First-principles data

bare Mo(110) surface, ordered monolayer of the phosphonic acid C10H6F17O3P (R-PO(OH)2 → RPO3* + H2, R = 1H,1H,2H,2H-perfluorodecyl), surface density 3.58 molecules per nm², 1 in each cell by optB88-vdW on rev-vdW-DF2 geometries (remark: not checked against measurements; noisy by about 0.05 eV) -> bare-substrate work function 4.85 eV
bare Cu(111) surface, ordered monolayer of C6H6O (R-OH → RO* + ½ H2, R = phenyl), surface density 3.64 molecules per nm², 1 in each cell by optB88-vdW on rev-vdW-DF2 geometries (remark: not checked against measurements; noisy by about 0.05 eV) -> bare-substrate work function 5.08 eV
bare W(110) surface, ordered monolayer of the phosphonic acid C6H7O3P (R-PO(OH)2 → RPO3* + H2, R = phenyl), surface density 3.54 molecules per nm², 1 in each cell by optB88-vdW on rev-vdW-DF2 geometries (remark: not checked against measurements; noisy by about 0.05 eV) -> bare-substrate work function 5.06 eV